1. In3Ga2Al3As8 in P222, Mg substituting for In (site 2 of 3), 1 in 6: DFT-LDA (remark: doubtful: it includes the strain energy of another functional's geometry) substitution energy 0.1 eV
2. body-centered cubic vanadium, Co on a lattice site, substituted fraction x = 1/32: HSE06 hybrid DFT substitution energy -0.3 eV
3. BaAu2Ga2 in P4/nmm, In-for-Ga substitution (4-fold site), substituted fraction x = 1/16: BEEF-vdW (remark: doubtful) substitution energy 0.1 eV
4. Al4N3P in Cmc21, O substituting for N (site 1 of 2), 1 in 18: r²SCAN+D4 (remark: doubtful: it includes the strain energy of another functional's geometry) substitution energy -1.4 eV
5. zeta′-Au5Sn, Rh-for-Sn substitution, substituted fraction x = 1/4: r²SCAN+SOC (remark: doubtful) substitution energy 0.6 eV
6. γ′-Ni3Al in Pm-3m, Ge substituting for Ni, 1 in 24: r2SCAN meta-GGA substitution energy -0.3 eV
7. L12 Pd3Sn in Pm-3m, Re substituting for Pd, 1 in 24: DFT (PBEsol) substitution energy 2.8 eV
8. ordered Ta1.6Nb0.4C in P-1, Mn-for-Ta substitution (site 1 of 4), substituted fraction x = 1/16: r²SCAN+rVV10 (remark: doubtful: it includes the strain energy of another functional's geometry) substitution energy 1.6 eV
9. Ca6S5 in C2/m, Sb-for-S substitution (site 3 of 3), substituted fraction x = 1/15: HSE06 hybrid DFT (remark: doubtful: it includes the strain energy of another functional's geometry) substitution energy 2.9 eV
10. MgV4AlC2 in P-6m2, Pb-for-Al substitution, substituted fraction x = 1/4: DFT (PBEsol) substitution energy 1.4 eV
11. PtAu2Zn in P4/mmm, Ni substituting for Au, 1 in 16: PET-OMat-S (machine-learned potential) substitution energy 0.1 eV
12. Y4C5 in Pbam, B-for-C substitution (site 1 of 3), substituted fraction x = 1/20: vdW-DF2 (remark: doubtful: it includes the strain energy of another functional's geometry) substitution energy 1.1 eV
13. Hf6MnSn2 in P-62m, Ga substituting for Sn, 1 in 6: DFT (PBEsol) (remark: doubtful) substitution energy 0.1 eV
14. CaPb4S5 in I4/m, Ga-for-Pb substitution, substituted fraction x = 1/12: r²SCAN+SOC (remark: doubtful: it includes the strain energy of another functional's geometry) substitution energy 0.9 eV
15. CZTS in Pmn2_1, Se-for-S substitution (site 1 of 3), substituted fraction x = 1/16: HSE06 hybrid DFT (remark: doubtful: it includes the strain energy of another functional's geometry) substitution energy 0.2 eV
16. cubic lithium iodide, Se-for-I substitution, substituted fraction x = 1/27: DFT (PBEsol) substitution energy 2.2 eV
17. Ti5Si4 in P4_12_12, Sb-for-Si substitution (site 2 of 2), substituted fraction x = 1/16: r²SCAN+D3(BJ)-ATM+SOC (remark: doubtful: it includes the strain energy of another functional's geometry) substitution energy 0.9 eV
18. Sn5Ge4Si3 in Cm, Bi substituting for Sn (next to 1 Ge and 3 Sn), 1 in 15: HSE06 hybrid DFT (remark: doubtful: it includes the strain energy of another functional's geometry) substitution energy 0.7 eV
19. Sn3Te2S2 in P-1, Sb-for-Te substitution, substituted fraction x = 1/10: DFT (PBEsol) substitution energy 0.6 eV
20. MAX-phase Ti2GaC, Tl-for-Ga substitution, substituted fraction x = 1/8: DFT (PBEsol) substitution energy 0.8 eV
21. SrAu2In in R-3m, Cd-for-In substitution, substituted fraction x = 1/8: DFT (PBEsol) substitution energy 0.1 eV
22. V3Cr4 in R-3, Mn substituting for Cr (next to 8 Cr), 1 in 16: HSE06 hybrid DFT substitution energy 0.5 eV
23. TiRuIrSn in I-4m2, Bi substituting for Sn, 1 in 8: DFT (PBEsol) substitution energy 1.7 eV
24. Ta5Mo in P-3m1, Mn-for-Mo substitution, substituted fraction x = 1/6: DFT (PBEsol) substitution energy 0.4 eV
25. ordered Hg0.25Zn0.75S in Pm, Se-for-S substitution (site 3 of 4), substituted fraction x = 1/16: DFT-LDA (remark: doubtful: it includes the strain energy of another functional's geometry) substitution energy 0.4 eV
26. Ni3Si4 in R-3m, Sn-for-Si substitution (6-fold site), substituted fraction x = 1/16: r²SCAN+rVV10 substitution energy 0.3 eV
27. LaPtSn2 in P2_1/m, K-for-La substitution (15-fold site), substituted fraction x = 1/8: SevenNet-l3i5 (machine-learned potential) substitution energy 2.0 eV
28. w-boron nitride, As-for-B substitution, substituted fraction x = 1/36: DFT-LDA (remark: doubtful: it includes the strain energy of another functional's geometry) substitution energy 12.2 eV
29. NbPtSi in Pnma, Hf-for-Nb substitution, substituted fraction x = 1/8: vdW-DF2 substitution energy -0.9 eV
30. PdAgO3 in Cmmm, N-for-O substitution (3-fold site), substituted fraction x = 1/18: DFT-LDA (remark: doubtful: it includes the strain energy of another functional's geometry) substitution energy 2.2 eV
31. Mg2Mo3O8 in P63mc, Si substituting for Mg (4-fold site), 1 in 4: LAK (remark: doubtful: it includes the strain energy of another functional's geometry) substitution energy 1.1 eV
32. La2Pd4GaAs3 in C222, In-for-Pd substitution (site 3 of 3), substituted fraction x = 1/12: r²SCAN+D3(BJ)-ATM substitution energy 1.5 eV